A substitutional cerium impurity at the zinc site (Ce_Zn) in GaInZnO4 [R3m, #160] (ordered approximant, net defect charge +2 e, 1×10²⁶ defects/m³, e-ph scattering omitted) was studied in r²SCAN + T-matrix and Boltzmann transport (remark: this method missed its lab check on dopants that give free carriers; the defect's scattering is probably a little low; the real, disordered material conducts heat much less well), where its lattice thermal conductivity perpendicular to the c axis at 300 K equals 15.8 W m⁻¹ K⁻¹ and its κ_ph(300 K) along c equals 10.3 W m⁻¹ K⁻¹.
O on N's site next to Ti on Al's site in wurtzite AlN [P63mc] (charge +1, spin 1/2, about Cs symmetry, nucleus: Al with 4 N at 1.87 to 1.90 Å, 3.16 Å from the atom with the most spin, mean of 2 alike) was studied in DD-PBE0 on HSE06 geometries (remark: the isotropic part lacks core polarization), where its isotropic ²⁷Al HFCC equals 11.6 MHz and its ²⁷Al anisotropic hyperfine constant b (A∥ = a + 2b) equals 1.03 MHz.
Within r²SCAN, an atom of carbon in place of silicon at the coherent boundary between the (001) face of C54 TiSi2 and the O-terminated (0001) face of α-quartz SiO2 (one solute per 0.59 nm² of interface, 1:1 surface-cell match, rotation angle 0.1°, SiO2 under -2.9% and -3.4% in-plane strain, a shortest, c longest) (remark: not checked against measurements; an idealized interface, with no sites tried inside the SiO2; the solute relaxes over 1 Å off that site) is found to have a segregation energy from its most stable form, off the lattice sites beside an empty Si site, in bulk TiSi2 (negative if bound) (most stable site) of -2.96 eV.
Within r²SCAN on HSE06 geometries, the scandium–niobium complex (Sc_Zr–Nb_Zr) in monoclinic ZrO2 (charge -1, spin 1/2, about C1 symmetry, nucleus: O with 1 Nb at 1.96 Å, 1 Sc at 2.11 Å and 1 Zr at 2.12 Å, 1.96 Å from the atom with the most spin) (remark: in a test radical the isotropic part was over 25% off the all-electron value) is found to have a ¹⁷O isotropic hyperfine coupling constant of 0.79 MHz and a ¹⁷O dipolar hyperfine coupling T (A∥ = a_iso + 2T) of -4.23 MHz.
Within r²SCAN ΔSCF on r²SCAN+rVV10 geometries, a surface O atom (bonded to 3 Cu, and to Al of the adsorbate; 0.4 Å below the adsorbate-free surface's top heavy atom) beside reacted AlMe2(OiPr) (split into C4H10AlO (on Cu and O) and CH3 (on O)) on clean Cu2O(111) (coverage 0.81 × 10¹⁴ cm⁻²) (remark: its lab check passed, but had no case like this; another termination may be more stable; the surface is metastable, as it has a lower form; includes a rearrangement of the slab; other products may be lower) is found to have an O 1s core ionization energy (relative to the vacuum level of the surface with no adsorbate, calibrated using one experimental peak) of 535.85 eV, an O 1s core-level shift with respect to the substrate line of 0.12 eV, an initial-state O 1s chemical shift referenced to the substrate signal of -0.32 eV and a ΔBE_final(O 1s) vs. substrate peak of 0.44 eV.
An O atom (bonded to 2 In and 1 Ga; 3.08 Å from the defect) at interstitial H (charge -1; as H on metal; nearest metals Ga at 1.7 Å, In at 2.2 Å, In at 2.8 Å, Ga at 2.9 Å and Ga at 3.1 Å) in a-InGaO (In:Ga = 2:1) was studied in HSE06 on r²SCAN geometries (remark: such values missed their lab check; a learned potential made the glass; the structure isn't a minimum in HSE06; usually not the lowest form at this charge), where its C_Q(¹⁷O) equals 2.75 MHz.
A C atom (in C5H14OSbSiTe; bonded to 2 H, O and C) of the adsorbed product of the step O-Sb(OEt)2* + Te(SiMe3)2 → O-Sb(OEt)(Te(SiMe3))* + SiMe3(OEt) (earlier: Sb(OEt)3 binds at O-H and loses OEt as EtOH) on α-cristobalite SiO2(101) with 4.9 Q³ silanols/nm² (coverage 0.61 × 10¹⁴ cm⁻²) was studied in HSE06 ΔSCF on r²SCAN+rVV10 geometries (remark: its lab check passed, but had no case like this; the product may have lower forms; less sure, as electrons probably drifted into a level that the hole pulls down), where its C 1s core ionization energy (relative to the vacuum level of the surface with no adsorbate, calibrated using one experimental peak) equals 291.95 eV.
Within r²SCAN+rVV10, the reaction Si-O + HF → Si-F + H-O of one molecule with one Si-O bond in amorphous CaMgSi2O6 (at one 1.6 Å bond picked for a low transition state, with the attacked Si bonded to 4 O, and the leaving O to 1 Si and 2 Ca at angles of 94° and 134° to the bond, in the product) (remark: a learned potential made the glass; other bonds change too; the attacked bond doesn't fully break) is found to have a r(Si_attacked–O_leaving) of 1.70 Å, a Si(attacked)–F(molecule) distance of 1.84 Å, a F(molecule)–H(transferred) distance of 2.07 Å and a distance between the leaving-group oxygen and the transferring hydrogen of 1.02 Å.
Ru migration by the vacancy mechanism in Ni2Si [Pnma] (on Ni's site, paired with a vacancy of Ni, axes b < a < c) was studied in optB86b-vdW on r²SCAN geometries (remark: not checked against measurements; activation energies built on it missed their lab check), where its migration energy along [010] equals 1.44 eV, its upper estimate of the hopping barrier for two-dimensional migration within the (100) plane equals 2.21 eV, its upper-bound activation energy for migration in three dimensions equals 2.54 eV and its maximum saddle-point energy of the dopant-moving jumps, with the lowest dopant–vacancy pair as zero equals 1.44 eV.
A suspended 0.61 nm diameter [111]-oriented nanowire of TaC [Fm-3m, #225] (20 atoms/cell, cell formula Ta10C10) was studied in r²SCAN (remark: not checked against measurements; magnetic here, unlike the bulk, perhaps spuriously), where its excess energy with respect to bulk at 0 K equals 1.669 eV/atom and its energy relative to bulk, normalised to the nominal surface area (T = 0 K) equals 3.63 J/m².
the reaction HCO* → CO* + H* on Al/Ru-terminated RuAl(110) was studied in r²SCAN+rVV10//rev-vdW-DF2 (remark: the same calculation in rev-vdW-DF2 missed its lab check; the slab's lower magnetic state isn't used), where its activation energy from the adsorbed reactant equals 0.55 eV.
The yttrium–sulfur complex (Y_Hf–S_O) in m-HfO2 (charge +3, on the O site with 3 Hf at 2.04 to 2.14 Å, atom: Y with 6 O at 2.11 to 2.29 Å and 1 S at 3.09 Å, part of the defect) was studied in r²SCAN, where its ground-state Bader charge of Y equals 2.22 e.